[SevenNet-l3i5 (machine-learned potential)] Fe5NiPd3Pt (space group P4mm, tetragonal), -1.5% biaxial (100) strain at constant perpendicular cell length: elastic strain energy = 6.110 meV per atom, average in-plane stress (σxx + σyy)/2 (tensile > 0) = -5.011 GPa
[DFT (PBEsol)] CaGeO7SiZr (space group P1, triclinic), (001) plane strained biaxially by -0.8%: elastic strain energy = 1.263 meV per atom, average in-plane stress (σxx + σyy)/2 (tensile > 0) = -1.688 GPa
[PET-MAD-S 1.6 (machine-learned potential)] Al2In3N2P3 (space group R3m, rhombohedral), (0001) plane strained biaxially by -1%: elastic strain energy = 2.495 meV per atom, average in-plane stress (σxx + σyy)/2 (tensile > 0) = -2.041 GPa
[DFT (PBEsol)] ordered Hf0.25Ti0.75Se2 (space group C2/m, monoclinic), (001) plane strained biaxially by -0.75%: elastic strain energy = 0.970 meV per atom, average in-plane stress (σxx + σyy)/2 (tensile > 0) = -0.831 GPa